{"formula": "BCV2", "sg": "Amm2", "xc": "AM05+SOC", "density of electronic states g(E) within roughly 0.2 eV on either side of the Fermi level [states/eV per atom]": 0.512}
{"formula": "Ag3In", "sg": "Pmmm", "xc": "optB88-vdW", "density of electronic states g(E) within roughly 0.2 eV on either side of the Fermi level [states/eV per atom]": 0.304, "average electron speed at the Fermi level [10⁵ m/s]": 11.18}
{"formula": "CMo2N3Nb2", "sg": "Pmm2", "xc": "MGGAC", "density of electronic states g(E) within roughly 0.2 eV on either side of the Fermi level [states/eV per atom]": 0.276}
{"formula": "GaMgSrZn2", "sg": "Imm2", "xc": "SOGGA11", "density of electronic states g(E) within roughly 0.2 eV on either side of the Fermi level [states/eV per atom]": 0.583}
{"formula": "AgInZn", "sg": "F-43m", "xc": "HSE06", "density of electronic states g(E) within roughly 0.2 eV on either side of the Fermi level [states/eV per atom]": 0.312, "average electron speed at the Fermi level [10⁵ m/s]": 14.21, "Hill shear modulus [GPa]": 7.48, "polycrystalline Young's modulus (Hill) [GPa]": 21.51, "elastic constant C11 [GPa]": 65.12, "elastic constant C12 [GPa]": 54.82}
{"formula": "Au2LaP2Sr", "sg": "P-3m1", "case": "[11-20] axis strained by -3.6%, remaining dimensions unchanged", "xc": "HSE06", "density of electronic states g(E) within roughly 0.2 eV on either side of the Fermi level [states/eV per atom]": 0.296, "strain energy [meV atom⁻¹]": 16.64, "σ_uniaxial (tensile > 0) [GPa]": -6.753}
{"formula": "Co2NiW", "sg": "P4/mmm", "case": "in the unit cell of TiCo2Ni", "xc": "PBEsol", "density of electronic states g(E) within roughly 0.2 eV on either side of the Fermi level [states/eV per atom]": 0.545, "average electron speed at the Fermi level [10⁵ m/s]": 2.454, "largest local magnetic moment (spin contribution) [μ_B]": 0.000}
{"formula": "HfV3Al2C2", "sg": "P3m1", "xc": "mBEEF", "density of electronic states g(E) within roughly 0.2 eV on either side of the Fermi level [states/eV per atom]": 0.511}
{"formula": "IrRhW2", "sg": "I4/mmm", "xc": "HSE06", "density of electronic states g(E) within roughly 0.2 eV on either side of the Fermi level [states/eV per atom]": 0.334, "average electron speed at the Fermi level [10⁵ m/s]": 9.276}
{"formula": "In2NSb", "sg": "R3m", "xc": "v2-sregTM", "remark": "doubtful", "density of electronic states g(E) within roughly 0.2 eV on either side of the Fermi level [states/eV per atom]": 0.363, "average electron speed at the Fermi level [10⁵ m/s]": 4.271}
{"formula": "LuNi2Si2", "sg": "I4/mmm", "xc": "HSE06", "density of electronic states g(E) within roughly 0.2 eV on either side of the Fermi level [states/eV per atom]": 0.403}
{"formula": "HfP2Sn3Zr4", "sg": "Fmmm", "xc": "r2SCAN", "density of electronic states g(E) within roughly 0.2 eV on either side of the Fermi level [states/eV per atom]": 0.772}
{"formula": "Ca2GaSr", "sg": "P4/mmm", "xc": "r2SCAN", "density of electronic states g(E) within roughly 0.2 eV on either side of the Fermi level [states/eV per atom]": 0.820, "Drude plasma energy ħω_p averaged over directions [eV]": 3.958, "basal-plane Drude plasma energy ħω_p [eV]": 3.835, "Drude plasma frequency for light polarized along c [eV]": 4.195, "product of resistivity and electron mean free path, averaged over directions [10⁻¹⁶ Ω m²]": 17.36, "basal-plane resistivity scaling figure of merit (ρ0λ) [10⁻¹⁶ Ω m²]": 19.27}
{"formula": "MoZr3", "sg": "Cmmm", "case": "in the unit cell of Ta3Mo", "xc": "r2SCAN+D3(BJ)-ATM", "density of electronic states g(E) within roughly 0.2 eV on either side of the Fermi level [states/eV per atom]": 0.961}
{"formula": "In3Sc", "sg": "I4/mmm", "case": "in the unit cell of YIn3", "xc": "LDA", "density of electronic states g(E) within roughly 0.2 eV on either side of the Fermi level [states/eV per atom]": 0.588, "average electron speed at the Fermi level [10⁵ m/s]": 6.557}
{"formula": "VGe2", "sg": "Fddd", "xc": "HSEsol+SOC", "density of electronic states g(E) within roughly 0.2 eV on either side of the Fermi level [states/eV per atom]": 0.364}
{"formula": "W2Ru3Al3", "sg": "P-6m2", "case": "on the lattice of W2Ru3Ir3", "xc": "r2SCAN", "density of electronic states g(E) within roughly 0.2 eV on either side of the Fermi level [states/eV per atom]": 0.605}
{"formula": "α-FeSi2", "case": "uniaxially strained by -2% along [001]", "xc": "LDA", "density of electronic states g(E) within roughly 0.2 eV on either side of the Fermi level [states/eV per atom]": 0.368, "average electron speed at the Fermi level [10⁵ m/s]": 2.274, "strain energy [meV atom⁻¹]": 6.779, "σ_uniaxial (tensile > 0) [GPa]": -9.500}
{"formula": "Ga3AlN3P", "sg": "P3m1", "xc": "HSE06", "density of electronic states g(E) within roughly 0.2 eV on either side of the Fermi level [states/eV per atom]": 0.038, "Hill shear modulus [GPa]": 80.34, "polycrystalline Young's modulus (Hill) [GPa]": 204.7, "elastic constant C11 [GPa]": 255.5, "elastic constant C12 [GPa]": 99.50, "elastic constant C13 [GPa]": 81.39}
{"formula": "AlBaInPd", "sg": "R3m", "xc": "HSE06", "density of electronic states g(E) within roughly 0.2 eV on either side of the Fermi level [states/eV per atom]": 0.651, "average electron speed at the Fermi level [10⁵ m/s]": 4.565}
{"formula": "hexagonal Si2Y", "case": "uniaxially strained by +2.4% along [1-100]", "xc": "r2SCAN+rVV10", "density of electronic states g(E) within roughly 0.2 eV on either side of the Fermi level [states/eV per atom]": 0.503, "average electron speed at the Fermi level [10⁵ m/s]": 7.400, "σ_uniaxial (tensile > 0) [GPa]": -2.010}
{"formula": "N4V3W", "sg": "P3m1", "xc": "MS0", "density of electronic states g(E) within roughly 0.2 eV on either side of the Fermi level [states/eV per atom]": 0.619}
{"formula": "Mg3Sr", "sg": "Fm-3m", "xc": "r2SCAN", "remark": "doubtful: the k-mesh, or the interpolation on it, may be too coarse", "density of electronic states g(E) within roughly 0.2 eV on either side of the Fermi level [states/eV per atom]": 0.590, "average electron speed at the Fermi level [10⁵ m/s]": 5.734}
{"formula": "AlNiRuTa", "sg": "F-43m", "xc": "HSE06", "remark": "doubtful: the average over energy may be far from the value at the Fermi level itself, and can even change the other way", "density of electronic states g(E) within roughly 0.2 eV on either side of the Fermi level [states/eV per atom]": 0.568}